Calculated properties

| Crystal | Method | Remark | Formation energy E_f with respect to gaseous BH3, HF and H2 [eV] |
|---|---|---|---|
| BF on the (211) surface of iridium | rev-vdW-DF2 | this method missed its lab check | -3.53 |